Compound, System, Theory, Remark, Result
amorphous InGaZnO4 with 6.9 OH per nm², "reaction O-Ta(NMe2)4* + H2O → O-Ta(NMe2)3(OH)* + HNMe2 (co-reactant's ligand exchange; following O-H* + Ta(NMe2)5 → O-Ta(NMe2)4* + HNMe2; the grafted Ta is bonded to two O of the surface), 1.16 nm² cell", RPBE//r²SCAN+rVV10, not checked against measurements; one patch of a glass that a learned potential made, "E_ads of the unreacted molecule (negative = bound) -0.22 eV; reaction energy with both reactants and products at infinite separation -1.19 eV; product-complex energy relative to the separated reactants (products adsorbed, not yet desorbed) -1.12 eV; energy cost of desorbing the gaseous product from the surface -0.07 eV"
elementary step CH2OH* + * → HCHO* + H* on Cu(111), -, r²SCAN+rVV10//rev-vdW-DF2, the same calculation in rev-vdW-DF2 missed its lab check, energy barrier for the surface reaction from the adsorbed initial state 1.10 eV